cubic ordered Hg<sub>0.25</sub>Cd<sub>0.75</sub>Te (P-43m), La<sub>Hg</sub>, in the growth that favours it most / r2SCAN+rVV10 with HSE06 band edges / formation energy with Fermi level at valence band top (charge +1) 1.00 eV / formation energy with Fermi level at valence band top (charge 0) 2.12 eV
monoclinic Ag<sub>2</sub>CdGeTe<sub>2</sub>Se<sub>2</sub> (C2), H<sub>i</sub>, in the growth that favours it most / r2SCAN+rVV10 with HSE06 band edges / formation energy with Fermi level at valence band top (charge +1) 0.92 eV / formation energy with Fermi level at valence band top (charge -1) 2.29 eV
rhombohedral BaGeF<sub>6</sub> (R-3m), Y<sub>Ba</sub>, in the growth that favours it most / r2SCAN with HSE06 band edges / formation energy with Fermi level at valence band top (charge +1) -3.47 eV / formation energy with Fermi level at valence band top (charge -1) 8.55 eV
rhombohedral CdIn<sub>4</sub>P<sub>4</sub>Se (R3m), Y<sub>Cd</sub>, in the growth that favours it most / r2SCAN+rVV10 with HSE06 band edges / formation energy with Fermi level at valence band top (charge +1) 0.36 eV / formation energy with Fermi level at valence band top (charge 0) 1.60 eV